Calculated properties

Formula & Space group & Case & Theory & Remark & Result \\
\hline
Mn₃Ge (manganese germanide) & I4/mmm, No. 139 & Fe-for-Mn substitution (Fe(Mn)) (site 1 of 2), 1 out of 24 & PBEsol+DMFT & - & largest screened d-shell local moment in the paramagnetic phase 2.114 μ_B; largest instantaneous d-electron local moment 2.695 μ_B \\
KFeCr₂O₈ (potassium iron chromium oxide) & C2/m, No. 12 & neutral native Fe interstitial (Feᵢ), calculated in a cell of 36 atoms & HSE06 & not the ground state; doubtful & calculated width of the largest electronic gap close to EF 1.046 eV \\